Within DFT-r2SCAN, NpTa₂O₆ in P4/mmm (remark: the magnetic order is undecided) is found to have a maximum local magnetic moment of 3.61 Bohr magnetons, a μ_0M_s of 0.35 T, an abs(P(EF)) of 7 % and an energy of the lowest non-ferromagnetic order relative to the ferromagnetic state of 1 meV per magnetic atom.

Within DFT-PBE, Cs₂NaInSb₂ in Ibam is found to have a ρ_calc of 4.40 g/cm³, a decomposition energy ΔEd (compound minus competing phases) of -79 meV/atom and a cohesion energy of 2.19 eV/atom.

LiCoAs in P4/nmm was studied in DFT-r2SCAN, where its ρ_calc equals 5.44 g/cm³, its decomposition energy ΔEd (compound minus competing phases) equals -9 meV/atom and its D(EF) equals 0.54 per eV per atom.

Within r2SCAN+rVV10, Ba₂AuAs in Fm3̄m is found to have an average volume per atom of 31.0 Å³/atom.

Within r2SCAN+U, Ba₆Cr₅SiO₁₆ in Pmn2₁ is found to have an average volume per atom of 14.1 Å³/atom.

Within HSE06+D3, SO₃I₂Cl in P1̄ is found to have a calculated band gap of 1.29 eV.

Within DFT-r2SCAN, LiScSn in P6₃/mmc (no spin) is found to have an enthalpy of formation of -0.64 eV/atom.

CsScCl₃ in P6₃/mmc was studied in DFT-r2SCAN, where its enthalpy of formation equals -2.30 eV/atom.